- Sc<sub>3</sub>Rh<sub>4</sub>As<sub>4</sub> (space group Immm): r2SCAN meta-GGA permittivity at 633 nm (ε1) 8.1, permittivity at 633 nm (ε2) 22
- Fr<sub>2</sub>Mn<sub>3</sub>S<sub>4</sub> (space group Ibam): HSE06 hybrid DFT calculated band gap 3.45 eV
- Y<sub>2</sub>CrB<sub>6</sub> (space group Pbam): r2SCAN meta-GGA largest spin moment within a sphere 1.95 μB, best other order less best altermagnet -28 meV per magnetic atom
- Ca<sub>3</sub>Au<sub>4</sub>Zn<sub>2</sub>Sn<sub>2</sub> (space group P-3m1): r2SCAN meta-GGA width of hyperbolic range 0.00 eV, mean interband ε2 from 800 to 2500 nm 22
- SmCu2Si2 (space group I4/mmm): r2SCAN meta-GGA energy of formation -0.65 eV per atom
- Hf<sub>2</sub>ZrZn<sub>3</sub> (space group P4/mmm): r2SCAN meta-GGA calculated band gap with spin-orbit coupling 0.00 eV
- ZrCoPtIn (space group F-43m): r2SCAN meta-GGA largest spin moment within a sphere 1.80 μB
- ScNb<sub>2</sub>Ru<sub>5</sub>B<sub>2</sub> (space group Cmmm): r2SCAN meta-GGA interband ε2 (3 eV) 30, interband ε2 (5 eV) 15
- vanadium(III) chloride (space group P-1): r2SCAN+U+rVV10 bulk over shear modulus 1.66, longitudinal sound speed 3.65 km/s, transverse sound speed 2.11 km/s, mean sound speed 2.34 km/s, Debye temperature 245 K, minimum lattice thermal conductivity 0.54 W/(m K)
- double perovskite barium holmium niobate: r2SCAN shifted to the HSE06 gap (remark: 4f levels left out) refractive index at long wavelengths 2.06, electronic permittivity 4.23, refractive index at 589 nm 2.10, Abbe number 31, onset of direct absorption at 1 per μm 4.72 eV, calculated onset above band gap 0.22 eV
- PaNiRh2 (space group P4/mmm): r2SCAN meta-GGA field gradient Vzz (Ni) -3.94 ×10²¹ V/m², field gradient's asymmetry (Ni) 0.00, quadrupole coupling size (Ni) 15.4 MHz, highest NQR line (Ni) 7.72 MHz, field gradient Vzz (Rh) -11.6 ×10²¹ V/m², field gradient's asymmetry (Rh) 0.15
- AgTaBr6 (space group C2/m): r2SCAN+rVV10 hole mass (along [101]) 0.50 m_e, hole mass (along b) 1.7 m_e, hole mass (at 2° from [10−1]) 12 m_e
- InRhF<sub>6</sub> (space group R-3): r2SCAN meta-GGA hole mass (in the ab plane) 16 m_e, hole mass (along c) 8.7 m_e
- CsKSeO3 (space group P-3m1): r2SCAN meta-GGA calculated least direct gap 4.82 eV
- Au4GaSb (space group P-1): r2SCAN meta-GGA mean Bader basin volume (Au) 21.2 Å³, mean Bader basin volume (Ga) 13.5 Å³, mean Bader basin volume (Sb) 20.5 Å³
- Li<sub>2</sub>FeV(PO<sub>4</sub>)<sub>2</sub>F<sub>2</sub> (space group P-1): r2SCAN+U volume 10.9 Å³ per atom
- RaTiO3 (space group Pm-3m): r2SCAN meta-GGA calculated band gap 2.05 eV
- Pd5AlSb (space group P4/mmm): r2SCAN meta-GGA quadrupole coupling size (Sb) 94.3 MHz, highest NQR line (Sb) 28.3 MHz
- KAgScCl<sub>5</sub> (space group C2/c): r2SCAN + spin-orbit coupling r2SCAN gap with the coupling 3.00 eV
- BaAgRhF6 (space group P312): r2SCAN meta-GGA energy above hull 59 meV/atom, cohesive energy 4.20 eV/atom, density 4.87 g/cm³
- Ag3GeP7 (space group P21/m): r2SCAN meta-GGA elastic constant (C44) 29.0 GPa, elastic constant (C55) 24.7 GPa, elastic constant (C66) 48.6 GPa, elastic constant (C15) 13.4 GPa, elastic constant (C25) -11.3 GPa, elastic constant (C35) 4.1 GPa
- Y<sub>3</sub>As<sub>2</sub> (space group P-3m1): r2SCAN+rVV10 nearest neighbours (Y–As) 2.81 Å
- Sr<sub>2</sub>Cu<sub>3</sub>AuGa<sub>4</sub> (space group P-4m2): r2SCAN meta-GGA unscreened plasma energy of free electrons 5.44 eV, least unscreened plasma energy over polarisations 3.90 eV, lowest plasmon 12.24 eV, plasmonic quality −ε1/ε2 at 633 nm 1.2, sunlight absorbed by an opaque piece 27 %, daylight through a 10 nm film 33 %
- Tl<sub>2</sub>VBr<sub>4</sub>Cl<sub>2</sub> (space group C2/m): r2SCAN+U+rVV10 field gradient Vzz (Br) 21.6 ×10²¹ V/m², field gradient's asymmetry (Br) 0.08, quadrupole coupling size (Br) 161 MHz, highest NQR line (Br) 80.8 MHz, field gradient Vzz (Cl) 8.38 ×10²¹ V/m², field gradient's asymmetry (Cl) 0.17
- CsCrP2S7 (space group C2): r2SCAN meta-GGA electrons per atom (filled shells, Cs 5p) 6.0, band centre from the valence band top (filled shells, Cs 5p) -7.49 eV, electrons per atom (filled shells, Cr 3d) 4.7, band centre from the valence band top (filled shells, Cr 3d) -1.75 eV, electrons per atom (filled shells, P 3p) 2.8, electrons per atom (filled shells, S 3p) 4.6
- NiIr2F8 (space group C2/m): r2SCAN+U density 7.66 g/cm³
- C<sub>10</sub>H<sub>8</sub>CoN<sub>6</sub>O<sub>4</sub>S<sub>2</sub> (space group P-1): r2SCAN+rVV10 field gradient Vzz (Co) -15.4 ×10²¹ V/m², field gradient's asymmetry (Co) 0.52, quadrupole coupling size (Co) 156 MHz, highest NQR line (Co) 32.5 MHz, field gradient Vzz (S) 20.3 ×10²¹ V/m², field gradient's asymmetry (S) 0.09
- Sr<sub>8</sub>P<sub>5</sub>I (space group I-4): r2SCAN+rVV10 energy of formation -1.40 eV per atom
- Sc<sub>6</sub>SbP<sub>2</sub>S<sub>3</sub> (space group C2/m): r2SCAN meta-GGA mean interband ε2 from 800 to 2500 nm 13
- FeAu<sub>2</sub>InO<sub>6</sub> (space group C2/c): r2SCAN+U electron density of states mass 3.3 m_e, effective density of conduction states at 300 K 1.5e+20 per cm³, distance to the next conduction band of its spin 0.19 eV, hole mass 2.0 m_e, hole density of states mass 3.5 m_e, effective density of valence states at 300 K 1.6e+20 per cm³
- ordered CrSn<sub>0.5</sub>Ge<sub>0.5</sub>O<sub>4</sub> (space group C2/m): r2SCAN+U mean spins with what they induce (Cr) 2 μB
- VCo<sub>5</sub>Pt<sub>6</sub> (space group Immm): r2SCAN meta-GGA energy of formation -0.25 eV per atom